AsN<sub>2</sub>SeY<sub>4</sub> [P2/m, monoclinic]
functional: PET-MAD-S 1.6 (machine-learned potential)
polycrystalline shear modulus in the Voigt-Reuss-Hill approximation: 77.51 GPa
Young's modulus E in the Hill approximation: 186.9 GPa
ν<sub>VRH</sub>: 0.206
longitudinal wave velocity of the polycrystalline aggregate: 5.958 km s⁻¹
polycrystalline shear wave velocity: 3.626 km s⁻¹
Debye characteristic temperature from elastic data: 447.5 K

FO<sub>4</sub>Rb<sub>3</sub> [I4/mmm, tetragonal]
functional: v2-sregTM
density of states within about 0.2 eV of the Fermi energy: 1.436 states/eV per atom

Rb5AgO2Se [P4/mmm]
functional: HSE06
calculated density: 3.618 g/cm³
average nearest-neighbor distance ⟨d<sub>NN</sub>⟩: 2.635 angstrom
cell parameter a: 5.573 angstrom
c lattice constant: 9.550 angstrom
⟨d<sub>NN</sub>⟩ (Se site, 12-fold coordination): 3.753 angstrom

Ag<sub>2</sub>AuSn<sub>2</sub> [Pmma, orthorhombic], constrained to the AuCo<sub>2</sub>Sn<sub>2</sub> lattice
functional: LDA
density of states within about 0.2 eV of the Fermi energy: 0.311 states/eV per atom

RbMg4Bi3 [P4/mmm]
functional: LDA
enthalpy of formation: -0.4 eV/atom

FeCoAl2 [P4/mmm]
functional: PBEsol
calculated density: 6.165 g/cm³
average nearest-neighbor distance ⟨d<sub>NN</sub>⟩: 2.451 angstrom
cell parameter a: 2.831 angstrom
c lattice constant: 5.670 angstrom
⟨d<sub>NN</sub>⟩ (Co site, 14-fold coordination): 2.618 angstrom

Al<sub>4</sub>CoMn<sub>4</sub>Rh<sub>7</sub> [P-43m, cubic]
functional: SevenNet-0 (machine-learned potential)
remark: without LO-TO splitting
ω<sub>max</sub>(Γ): 274 cm-1

PPdRu [F-43m, cubic]
functional: PET-OMat-S (machine-learned potential)
min. optical phonon freq. at Γ (imag. as negative): 224.2 cm-1

Sc6RuS2 [P-62m]
functional: PBEsol
enthalpy of formation: -0.9 eV/atom

CuSeTl [P6<sub>3</sub>/mmc, hexagonal]
functional: WC
ν<sub>VRH</sub>: 0.341
longitudinal wave velocity of the polycrystalline aggregate: 2.923 km s⁻¹
polycrystalline shear wave velocity: 1.435 km s⁻¹
Debye characteristic temperature from elastic data: 167.9 K

CoO<sub>6</sub>PdSr [P-31m, trigonal], +1% strain applied along the [0001] axis
functional: r²SCAN
remark: doubtful
E<sub>strain</sub>: 0.249 meV/atom

SeSn<sub>6</sub>Te [Pmm2, orthorhombic]
functional: LDA
remark: doubtful
density of states within about 0.4 eV of the Fermi energy: 0.406 states/eV per atom

SrCuSe2 [Cmcm], +1.2% biaxial strain in the (001) plane
functional: SevenNet-l3i5 (machine-learned potential)
E<sub>strain</sub>: 1.573 meV/atom
average in-plane stress (tensile positive): 0.755 GPa

B<sub>4</sub>TaW<sub>3</sub> [Amm2, orthorhombic], +1% (100) biaxial strain
functional: PET-MAD-S 1.6 (machine-learned potential)
volume: 11 Å³/atom

Bi<sub>2</sub>O<sub>6</sub>Se [Ccce, orthorhombic]
functional: TASK
onset of the high-absorption region (α ≥ 10/μm): 4.423 eV
reflectance R at λ = 589 nm: 13.80 %
real refractive index (589 nm): 2.182
extinction coefficient k at 589 nm: 0.000
real refractive index (193 nm): 2.367
extinction coefficient k at 193 nm: 1.424

Co<sub>2</sub>Cu<sub>2</sub>Hf<sub>3</sub> [I4/mmm, tetragonal], pressure: 3 GPa
functional: r²SCAN
volume: 15 Å³/atom